First-principles data

TlAg2PtBr8 (P-1, triclinic) / r2SCAN+rVV10 / nearest neighbours (Pt–Br): 2.49 Å / nearest neighbours (Ag–Br): 2.62 Å / nearest neighbours (Tl–Br): 2.88 Å
Ca2Rh4SnGe3 (P-4m2, tetragonal) / r2SCAN (remark: metallic, and in good metals electrons carry most of the heat) / bulk over shear modulus: 3.45 / longitudinal sound speed: 4.80 km/s / transverse sound speed: 2.19 km/s / mean sound speed: 2.47 km/s / Debye temperature: 278 K / minimum lattice thermal conductivity: 0.73 W/(m K)
Rb4PdSbCl12 (P4/mmm, tetragonal) / r2SCAN+rVV10 / magnetisation: 0.017 T / spin polarisation at Fermi level: 20 %
Tl2PaTaO6 (Fm-3m) / HSE06 / calculated band gap: 3.1 eV
In2SiSeS2 (C2/m, monoclinic) / r2SCAN+rVV10 / distance to the next valence band: 0.28 eV
C2H10CeCl3O3 (P-1, triclinic) / r2SCAN+rVV10 / nearest neighbours (H–O): 0.98 Å / nearest neighbours (H–C): 1.09 Å / nearest neighbours (H–Cl): 2.14 Å / nearest neighbours (Ce–O): 2.46 Å
La4Rh3Ge (Pmm2) / r2SCAN / interband ε2 (0.5 eV): 44 / interband ε2 (0.75 eV): 30 / interband ε2 (1 eV): 26 / interband ε2 (1.25 eV): 26 / interband ε2 (1.5 eV): 23 / interband ε2 (2 eV): 26
LaPd4B (P6/mmm, hexagonal) / r2SCAN / mean Bader charge (La): 1.63 e / mean Bader charge (Pd): -0.43 e / mean Bader charge (B): 0.07 e
Tl2CeNp2S6 (C2/m) / r2SCAN+rVV10 / volume: 29 Å³ per atom
U3Co2Ge7 (Cmmm) / r2SCAN / states at the Fermi level: 0.40 per eV per atom
Sr3Pd2Au2Ge4 (Immm) / r2SCAN / elastic constant (C11): 132 GPa / elastic constant (C12): 39.1 GPa / elastic constant (C13): 67.2 GPa / elastic constant (C22): 90.9 GPa / elastic constant (C23): 57.0 GPa / elastic constant (C33): 122 GPa
BiTeBr (P3m1) / r2SCAN+rVV10 / electrons per atom (filled shells, Bi 6s): 2.0 / band centre from the valence band top (filled shells, Bi 6s): -10.30 eV / electrons per atom (filled shells, Bi 6p): 2.4 / electrons per atom (filled shells, Te 5s): 1.9 / band centre from the valence band top (filled shells, Te 5s): -10.28 eV / electrons per atom (filled shells, Te 5p): 4.2
MnAuBr6 (C2/m) / r2SCAN+U+rVV10 / electron density of states mass: 2.4 m_e / effective density of conduction states at 300 K: 9.4e+19 per cm³ / distance to the next conduction band of its spin: 0.67 eV / hole mass: 2.9 m_e / hole density of states mass: 3.7 m_e / effective density of valence states at 300 K: 1.8e+20 per cm³
La3Ru (Cmcm, orthorhombic) / r2SCAN / colour CIELAB (L*): 80 / colour CIELAB (a*): -1 / colour CIELAB (b*): 2 / colour CIELAB (C*): 2
MgHfPt6 (P4/mmm, tetragonal) / r2SCAN / nearest neighbours (Mg–Pt): 2.79 Å / nearest neighbours (Pt–Pt): 2.79 Å / nearest neighbours (Hf–Pt): 2.81 Å
ZnIrCl6 (C2, monoclinic) / r2SCAN+rVV10 / mean Bader basin volume (Zn): 10.2 Å³ / mean Bader basin volume (Ir): 13.9 Å³ / mean Bader basin volume (Cl): 25.8 Å³